1. diamond cubic Si [Fd-3m], Rh substitutional, charge 0, spin 1/2, about C3v symmetry, nucleus: Si with 1 Rh at 2.34 Å and 3 Si at 2.34 Å, with the most spin: r2SCAN on HSE06 geometries (remark: sensitive to the k-mesh; the isotropic part lacks core polarization) isotropic ²⁹Si hyperfine coupling a -80.6 MHz, axial ²⁹Si hyperfine coupling b (A∥ = a + 2b) -26.7 MHz
2. α-quartz SiO2 [P3221], C-C pair (C_Si–C_O), charge +1, spin 1/2, about C1 symmetry, nucleus: Si with 3 O at 1.60 to 1.62 Å and 1 C at 1.93 Å, 1.93 Å from the atom with the most spin: HSE06 (remark: the isotropic part lacks core polarization) isotropic ²⁹Si hyperfine coupling a 43.1 MHz, axial ²⁹Si hyperfine coupling b (A∥ = a + 2b) 1.70 MHz
3. beta-Si3N4, substitutional As impurity at the N site, charge -3, spin 1/2, on the N site with 3 Si at a mean 1.74 Å, about C1 symmetry, nucleus: Si with 4 N at 1.75 to 1.79 Å, 2.63 Å from the atom with the most spin: HSE06 (remark: this charge is never the stable one; the isotropic part lacks core polarization) isotropic ²⁹Si hyperfine coupling a -20.3 MHz, axial ²⁹Si hyperfine coupling b (A∥ = a + 2b) -2.96 MHz
4. 4H-SiC, O-B pair (O_i–B_C), 4H polytype, charge 0, spin 1/2, on the hexagonal site of C, about Cs symmetry, nucleus: Si with 1 O at 1.63 Å and 3 C at 1.85 Å, 2.68 Å from the atom with the most spin: r2SCAN on HSE06 geometries (remark: this charge is never the stable one; the isotropic part lacks core polarization) isotropic ²⁹Si hyperfine coupling a -61.2 MHz, axial ²⁹Si hyperfine coupling b (A∥ = a + 2b) -5.08 MHz
5. zircon-type HfSiO4, O vacancy defect, charge +1, spin 1/2, about Cs symmetry, nucleus: Si with 3 O at 1.61 Å, with the most spin: r2SCAN on HSE06 geometries (remark: this charge is never the stable one; the isotropic part lacks core polarization) isotropic ²⁹Si hyperfine coupling a -539 MHz, axial ²⁹Si hyperfine coupling b (A∥ = a + 2b) -41.5 MHz
6. zinc-blende SiGe [F-43m], Cu on Si's site, an ordered alloy, charge -2, spin 1/2, about Cs symmetry, nucleus: Si with 4 Ge at 2.39 to 2.41 Å, 5.96 Å from the atom with the most spin: PBEsol on HSE06 geometries (remark: the isotropic part lacks core polarization) isotropic ²⁹Si hyperfine coupling a -7.61 MHz, axial ²⁹Si hyperfine coupling b (A∥ = a + 2b) -1.77 MHz
7. sinoite (Si2N2O), O vacancy defect, charge -1, spin 1/2, about C1 symmetry, nucleus: Si with 1 O at 1.63 Å and 3 N at 1.72 to 1.74 Å, 4.85 Å from the atom with the most spin: r2SCAN on HSE06 geometries (remark: the isotropic part lacks core polarization) isotropic ²⁹Si hyperfine coupling a -53.0 MHz, axial ²⁹Si hyperfine coupling b (A∥ = a + 2b) -1.99 MHz